Task: estimate the hybrid DFT (HSE06) result for a (100)-oriented surface of SrCo2Ga2 (I4/mmm, #139) (t_film = 4.1 Å) (remark: doubtful: it includes the strain energy of another functional's geometry).
Answer: surface energy per unit area 0.48 J m⁻²

Task: estimate the hybrid DFT (HSE06) result for a Zn dopant on a Mg site in CaMgIn (I4/mmm, #139) (substituted fraction x = 1/10).
Answer: ΔE_sub 0.21 eV